Calculated properties

CaLa2Te3 in P-3m1, trigonal, +3.6% shear strain between [0001] and [1-100] by HSE03 => average DOS within approximately ±0.2 eV of the Fermi level 0.350 states/eV per atom, total energy per atom referenced to zero strain 5.660 meV per atom, σ_shear 1.526 GPa
AuSn in Pnma, orthorhombic by TPSS => average DOS within approximately ±0.2 eV of the Fermi level 0.433 states/eV per atom
LaCoSi3 in I4mm, tetragonal by MS1 => average DOS within approximately ±0.2 eV of the Fermi level 0.359 states/eV per atom
Ni4MgSb in C2/m, monoclinic, on the lattice of Ni4ZnSb by SOGGA => average DOS within approximately ±0.2 eV of the Fermi level 0.643 states/eV per atom
Ni2CuIn in P4/mmm, tetragonal by r²SCAN => average DOS within approximately ±0.2 eV of the Fermi level 0.338 states/eV per atom
CaZn4 in I4/mmm, on the lattice of CaAl4 by GGA-PBEsol => average DOS within approximately ±0.2 eV of the Fermi level 0.532 states/eV per atom, free-carrier plasma energy averaged over all directions 6.800 eV, ħω_p,ab 6.979 eV, ωp ∥ c 6.429 eV, orientation-averaged ρλ product 9.387 10⁻¹⁶ Ω m², basal-plane resistivity scaling figure of merit (ρ0λ) 8.619 10⁻¹⁶ Ω m²
PtIr2Cu3 in P-6m2, hexagonal by GGA-PBEsol => average DOS within approximately ±0.2 eV of the Fermi level 1.087 states/eV per atom, shear modulus (VRH average) 89.35 GPa, aggregate Young's modulus Y (VRH) 239.8 GPa, stiffness matrix element C11 442.3 GPa, stiffness matrix element C12 211.7 GPa, stiffness matrix element C13 152.8 GPa
Hf3Si in Pm-3m, cubic, on the lattice of Ti3Si by GGA-PBEsol => average DOS within approximately ±0.2 eV of the Fermi level 0.836 states/eV per atom, Fermi velocity averaged over the Fermi surface 4.551 10⁵ m/s, free-carrier plasma energy averaged over all directions 6.257 eV, orientation-averaged ρλ product 6.758 10⁻¹⁶ Ω m²
Sn2SSe2Te in P3m1 by HSE06+D3(BJ) => average DOS within approximately ±0.2 eV of the Fermi level 0.083 states/eV per atom
TiCu2Pt in P4mm, tetragonal by MS2 => average DOS within approximately ±0.2 eV of the Fermi level 0.758 states/eV per atom, Fermi velocity averaged over the Fermi surface 3.225 10⁵ m/s
HfPd3Zn2 in P4/mmm by r²SCAN+D3(BJ) => average DOS within approximately ±0.2 eV of the Fermi level 0.396 states/eV per atom
SrAgSi in I-4m2, tetragonal by TM => average DOS within approximately ±0.2 eV of the Fermi level 0.612 states/eV per atom
V2CPb in P63/mmc, hexagonal, on the lattice of V2CSn by r²SCAN => average DOS within approximately ±0.2 eV of the Fermi level 0.591 states/eV per atom
L10 VPt, -1% biaxial strain in the (001) plane by LAK => average DOS within approximately ±0.2 eV of the Fermi level 0.608 states/eV per atom, Fermi velocity averaged over the Fermi surface 5.035 10⁵ m/s, total energy per atom referenced to zero strain 4.874 meV per atom, mean in-plane normal stress in the tension-positive convention -5.086 GPa
AlSc3Ru2 in P4/mmm, on the lattice of MgSc3Ru2 by r²SCAN => average DOS within approximately ±0.2 eV of the Fermi level 0.507 states/eV per atom, free-carrier plasma energy averaged over all directions 5.130 eV, ħω_p,ab 5.234 eV, ωp ∥ c 4.918 eV, orientation-averaged ρλ product 11.81 10⁻¹⁶ Ω m², basal-plane resistivity scaling figure of merit (ρ0λ) 11.17 10⁻¹⁶ Ω m²
niobium monosulfide in P-6m2, hexagonal, -2% biaxial strain in the (10-10) plane by WC+SOC => average DOS within approximately ±0.2 eV of the Fermi level 0.604 states/eV per atom, Fermi velocity averaged over the Fermi surface 5.693 10⁵ m/s
D022 Pd3In by vdW-DF3-opt2 => average DOS within approximately ±0.2 eV of the Fermi level 0.416 states/eV per atom, Fermi velocity averaged over the Fermi surface 6.324 10⁵ m/s
ZrGa2 in P6/mmm, hexagonal, +1.5% shear strain between [0001] and [11-20] by r²SCAN => average DOS within approximately ±0.2 eV of the Fermi level 0.168 states/eV per atom, total energy per atom referenced to zero strain 1.044 meV per atom, σ_shear 1.260 GPa
NdTeSe2O in P4/nmm, tetragonal by GGA-PBEsol => average DOS within approximately ±0.2 eV of the Fermi level 1.267 states/eV per atom, spin polarization near the Fermi level 88.89 %, maximum local spin moment 2.868 μB
BaPd2Ag4 in I4/mmm, tetragonal by r²SCAN+SOC => average DOS within approximately ±0.2 eV of the Fermi level 0.305 states/eV per atom
InGaNSb in Pm, monoclinic, on the lattice of InGaNAs by rev-vdW-DF2 => average DOS within approximately ±0.2 eV of the Fermi level 0.318 states/eV per atom
barium peroxide in I41/amd, tetragonal by HSE (remark: doubtful: the run may have ended in a false, metastable or unconverged electronic or spin state) => average DOS within approximately ±0.2 eV of the Fermi level 1.006 states/eV per atom
Sn2TiSe4Te2 in C2/m, monoclinic by HSE06+D3(BJ) (remark: doubtful: it relaxed to a cell whose proportions differ from the given one's by over 8%) => average DOS within approximately ±0.2 eV of the Fermi level 0.251 states/eV per atom
ordered Hf0.75Ti0.25P in P3m1, trigonal, at 5 GPa by r²SCAN-L => average DOS within approximately ±0.2 eV of the Fermi level 0.296 states/eV per atom